Calculated properties

1. gas-phase reaction Si(CH3)3(N(CH3)2) + cyclo[OSiH2OSiH2OSiH2OSiH2] → Si(CH3)3(OSiH2OSiH2OSiH2OSiH2N(CH3)2), second reactant: a molecular model of a siloxane ring of four Si; surface modeled: silica: transition-state theory with Eckart tunneling on ωB97M-V//ωB97X-D3(BJ) (remark: not checked against measurements) log10 k at 100 °C (high-pressure limit, k in cm³ molecule⁻¹ s⁻¹) -31.5, log10 k at 200 °C (high-pressure limit, k in cm³ molecule⁻¹ s⁻¹) -28.6, log10 k at 300 °C (high-pressure limit, k in cm³ molecule⁻¹ s⁻¹) -26.7, log10 k at 400 °C (high-pressure limit, k in cm³ molecule⁻¹ s⁻¹) -25.3
2. hydroxylated m-HfO2(-111) with terminal and bridging OH coverages of 2.3 and 2.3 nm⁻², surface Hf atom (bonded to 6 O, and to O of the adsorbate; 1.5 Å below the adsorbate-free surface's top heavy atom) beside intact adsorbed Hf(MeCp)2Me(OMe), surface concentration Γ = 0.76 nm⁻²: HSE06 ΔSCF on r2SCAN+rVV10 geometries (remark: its lab check passed, but had no case like this; its calibration, in a metal, may not carry over; less sure for a transition metal in a compound) Hf 4f7/2 XPS peak position on a binding-energy scale zeroed at the adsorbate-free surface's vacuum level and calibrated with one measured line 21.42 eV
3. amorphous InGaZnO4 quenched at 3 K/ps, O atom (bonded to 2 In, 1 Ga and 1 Zn; to 2 In and 1 Ga without the defect; 2.16 Å from the defect) at an O vacancy holding one H (charge -1; as H on metal; the missing O was bonded to 2 In and 1 Zn; nearest metals In at 1.8 Å, In at 1.8 Å, Zn at 2.0 Å, Ga at 3.0 Å and Ga at 3.4 Å): r²SCAN (remark: not checked against measurements; a learned potential made the glass; metals trap two of the electrons, and in HSE06 such forms are almost never as stable as charge +1; without the cell's charged background, about 0.2 eV higher per unit of positive charge; with the core hole its sign may differ) initial-state ΔBE(O 1s) vs. the O mean in the defect-free film 0.40 eV, initial-state chemical shift of the O 1s XPS binding energy from the same atom's defect-free value 0.52 eV
4. Si, Re_i defect, charge -1, spin 1, about Td symmetry, nucleus: Si with 4 Si at 2.35 to 2.36 Å, 8.17 Å from the atom with the most spin, mean of 12 alike: DD-PBE0 on HSE06 geometries (remark: sensitive to the k-mesh; the isotropic part lacks core polarization) Fermi-contact hyperfine coupling a for silicon-29 -3.76 MHz, axial spin-dipolar term b of the ²⁹Si A-tensor (A∥ = a_iso + 2b) -0.23 MHz
5. carbon dangling bond (C on a top-layer Si site, with three C neighbors) near the interface between SiO2 and the polar faces of 4H-SiC (model 4), 0.9 Å into the 4H-SiC from interface 1, the Si face, (0001), of 4H-SiC against SiO2, total charge 0, reaction: C• + HF → C-F + H: LC-ωPBE (remark: one path at one site in one model; not checked against measurements) Ea (forward) 2.82 eV, Ea,rev 1.25 eV, reaction energy (negative = exothermic) 1.57 eV
6. intermediate in the aqueous cleavage of the Ga-P bond of Ga(OH)2(H2O)-PH2 (a cluster model of GaP) by water, 2 further explicit waters, in pure water, hydrolysis; at this point: with the bond whole and no new group other than water on the metal: B3LYP-D4/C-PCM r(Ga–P_leaving) 2.439 Å
7. SiFCH3 on the (110) surface of molybdenum: optB88-vdW//rev-vdW-DF2 (remark: the same calculation in rev-vdW-DF2 missed its lab check) E_f (vs. CH4(g), SiH4(g), HF(g), H2(g)) -2.06 eV
8. gaseous SiCl2(SMe2), name: dichloro(dimethyl sulfide)silicon: ωB97M-V without VV10//ωB97X-D3(BJ) (remark: not checked against measurements) orientationally averaged static electronic polarizability 16.2 Å^3
9. a-SiO2 with an OH site density of 4.1 sites/nm², reaction O-H* + CoCp2 → O-Co(C5H5)* + CpH (CoCp2 = bis(cyclopentadienyl)cobalt) at a full inhibitor layer of bis(dimethylamino)dimethylsilane (bound by SiMe2(NMe2)2 + H* → SiC4H12N* + C2H7N; 2.1 per nm²), 1.45 nm² slab cell, gas phase at 10 Pa: transition-state theory on rev-vdW-DF2//r2SCAN+rVV10 (remark: not checked against measurements; one patch of a glass that a learned potential made; the slab has a lower form; with estimated vibrations) Arrhenius activation energy at 250 °C, relative to the adsorbed state 2.63 eV, log10 of the forward rate constant from the adsorbed state (s⁻¹) at 250 °C -14.1, log10 of the rate constant of the reverse reaction in s⁻¹ at 250 °C 0.4, log10 of the reactive uptake coefficient at 250 °C -24.7
10. Ru(CH3C(O)CHC(CH2)O)(acac)2 adsorbed on Ru(0001), acac: acetylacetonate: rev-vdW-DF2 (remark: close to its periodic image, so may depend on the cell's size) shortest bond from adsorbate Ru to surface Ru 2.41 Å, nearest surface Ru distance from adsorbate C 2.18 Å, nearest surface Ru distance from adsorbate O 2.05 Å, nearest surface Ru distance from adsorbate H 1.90 Å, length of the longest C-C bond within the adsorbed species 1.51 Å, maximum C–O bond distance in the adsorbate 1.34 Å
11. Ge, Se_Ge defect, spin state with total moment 0 μB for defect charge +2 and 1 μB for defect charge +1: DD-r2SCAN (remark: such values missed their lab check) reorganisation energy λ for q = +2, starting at the q = +1 equilibrium geometry 0.02 eV, HR factor, q = +2, starting at the q = +1 geometry 1.2, energy of the effective phonon mode at charge +2, 1D configuration coordinate for the +2/+1 transition 20 meV, reorganisation energy λ for q = +1, starting at the q = +2 equilibrium geometry 0.02 eV, HR factor, q = +1, starting at the q = +2 geometry 1.2, energy of the effective phonon mode at charge +1, 1D configuration coordinate for the +2/+1 transition 20 meV
12. a 4-atom W cluster on monolayer WSe2, lowest form found, unreacted with the surface: r2SCAN+rVV10 (remark: this method missed its lab check) ΔE per atom relative to bulk metal 4.19 eV, average binding energy per atom of the supported cluster, free-atom reference (positive = bound) 4.16 eV